amorphous In-Zn oxide (In:Zn = 2:1), In atom (bonded to 6 O at 2.08 to 2.40 Å), defect-free, quenched sample 3 by r²SCAN with semicore states (remark: such values missed their lab check, which had only other elements; a learned potential made the glass) => ¹¹⁵In NQCC (C_Q) -155 MHz
amorphous In2O3, In atom (bonded to 6 O; 3.46 Å from the defect) at an O vacancy (charge +2; the missing O was bonded to 4 In; nearest metals In at 2.1 Å, In at 2.1 Å, In at 2.6 Å, In at 3.0 Å and In at 3.5 Å) by LAK on r²SCAN geometries (remark: such values missed their lab check, which had only other elements; a learned potential made the glass) => ¹¹⁵In NQCC (C_Q) 327 MHz